First-principles data

crystal  case  functional  remark  Cu 2p3/2 binding energy (referenced to the Fermi level, calibrated to one measured line) [eV]  Cu 2p3/2 chemical shift referenced to the substrate's own Cu 2p3/2 line [eV]  initial-state term of ΔEB(Cu 2p3/2) relative to the substrate line [eV]  final-state component of the Cu 2p3/2 CLS (referenced to the substrate line) [eV]
clean Cu(111)  surface Cu atom (bonded to 9 Cu, and to N of the adsorbate; 0.2 Å above the adsorbate-free surface's top heavy atom) beside intact adsorbed Ge(NMe2)4, adsorbed at a surface density of 1.14 × 10¹⁴ per cm²  r2SCAN ΔSCF on r2SCAN+rVV10 geometries  its lab check passed, but had no case like this  932.42  -0.38  -0.40  0.02